DFT results

Q: What does r2SCAN+rVV10//rev-vdW-DF2 give for an adlayer of dmbd on Al/Ru-terminated RuAl(110) (1.77 nm² cell, dmbd: 2,3-dimethylbutadiene) (remark: not checked against measurements; lies above a mixture of thinner and denser layers in rev-vdW-DF2; the slab's lower magnetic state isn't used)?
A: The E_ads per adsorbate at 2.8 nm⁻² (average, negative = bound) is -1.76 eV.